DFT (PBEsol) run on orthorhombic Co5Fe6Ni (Cmmm, #65), +0.5% biaxial strain in the (001) plane finished: volume = 11.0 Å³/atom
PBE+rVV10L run on rock-salt TiN (Fm-3m) finished: density of electronic states g(E) within roughly 0.2 eV on either side of the Fermi level = 0.420 states/eV per atom, Fermi velocity averaged over the Fermi surface = 7.093 10⁵ m/s
DFT-LDA run on monoclinic ordered Pt2Ge0.25Si0.75 (P2/m, #10) finished: density of electronic states g(E) within roughly 0.4 eV on either side of the Fermi level = 0.261 states/eV per atom
HSE03 run on alphaII-O5PV finished: calculated smallest direct gap = 3.374 eV
PW91 run on tetragonal O4TiV (I-4m2, #119) (remark: doubtful: it includes the strain energy of another functional's geometry) finished: formation energy per atom = -2.68 eV atom⁻¹
DFT (PBE) run on rhombohedral HfO8Sn3 (R-3m, #166) finished: formation energy per atom = -1.86 eV atom⁻¹
MACE-MPA-0 (machine-learned potential) run on WMo (R3), -1.2% biaxial strain in the (10-10) plane finished: energy relative to the unstrained structure = 3.272 meV/atom, average in-plane stress (σxx + σyy)/2 (tensile > 0) = -2.908 GPa
DFT-LDA run on trigonal SSe3SnV (P3m1, #156) finished: net magnetization = 0.18 μB/atom
r2SCAN meta-GGA run on CaMnO2 (C2/m), -2.4% biaxial strain in the (001) plane finished: highest spin magnetic moment among all atomic sites = 4.503 Bohr magnetons
r²SCAN+D3(BJ) run on CuPt-ordered GaP0.5As0.5, +1.5% uniaxial strain along [11-20] finished: softest optical mode frequency at q = 0 (negative if unstable) = 72.17 cm-1
PET-OMAD-S (machine-learned potential) run on tetragonal GeMoSi (I4mm, #107), +4.5% uniaxial strain along [110], other dimensions held finished: energy relative to the unstrained structure = 30.48 meV/atom, uniaxial stress (+ tensile, − compressive) = 14.63 GPa
r²SCAN+D3(BJ)-ATM run on BaSrHfZrO6 (P4/nmm) finished: formation energy per atom = -3.64 eV atom⁻¹